Calculations on hexagonal WMoP₂Cl₂ (No. 187) with PBE+D3(BJ) yield a volume of 16.8 Å³ per atom.